First-principles data

Formula	Space group	System	Theory	Result
hexagonal CuBaSb	P63/mmc, hexagonal	-	r²SCAN	atomic volume 29.2 Å³ per atom
Bi2CuO4	P4/ncc	(001) surface	r2SCAN+U+rVV10	ionization potential (IP) 5.25 eV
Fe6Ga2Al	C2/m	-	r²SCAN	formation energy per atom -0.12 eV/atom
tetragonal Heusler MnRh2Sb	-	-	r²SCAN	formation energy per atom -0.50 eV/atom
orthorhombic VNbO4	Cmmm, orthorhombic	-	r²SCAN	computed E_gap 0.22 eV
rhombohedral Y3Si2	R-3, rhombohedral	compare: mixture	PBEsol against the same mixture relaxed again	energy above the competing phase assemblage at the GGA-PBEsol level 65 meV per atom
Ga16As15I	P3m1	-	r2SCANh	magnetic moment 0.00 μB/atom
rhombohedral TaScPbBaO6	R3m, rhombohedral	-	HSE06	B (HSE06) 137 GPa; shear modulus (HSE06) 78 GPa; elastic modulus E at the HSE06 level 196 GPa
hexagonal Ni18SiSb17	P-62m, hexagonal	-	r²SCAN	bulk modulus K 127 GPa
hexagonal Ta8Si3B12	P-62m, hexagonal	-	r²SCAN	formation energy per atom -0.59 eV/atom
monoclinic Ir2Nd2BaH12Te	C2/m, monoclinic	-	r²SCAN	bulk modulus K 54 GPa
orthorhombic RuPtP8F24	Cmm2, orthorhombic	-	HSE06+D3	atomic volume 16.5 Å³ per atom